According to r²SCAN, the Al–N complex ($\mathrm{Al_{Ga}}$–$\mathrm{N_{i}}$) in GaN (gallium nitride) (charge +2, C1 symmetry, local vibrational mode: the 2nd highest of 8) has a harmonic wavenumber shift Δν for ¹⁵N-for-¹⁴N substitution at one nitrogen atom 1.84 Å from the defect's aluminum of -8.0 cm^-1.